Computed values

Task: estimate the HSE06+D3(BJ) result for Ba3SrTe2Br4 (Pm, No. 6).
Answer: orientationally averaged effective hole mass (harmonic average) 0.822 m0, arithmetic mean of the Voigt and Reuss shear moduli 9.68 GPa, aggregate Young's modulus Y (VRH) 25.09 GPa, highest Γ-point phonon frequency of the simulation cell 145.8 1/cm, mixing enthalpy with respect to R-3m Sr2TeBr2 and R-3m Ba2TeBr2 3.080 meV/atom and VRH Poisson's ratio 0.296

Q: What does AM05 give for A15 V3Sb (Pm-3n)?
A: The ΔH_f is -0.29 eV atom⁻¹.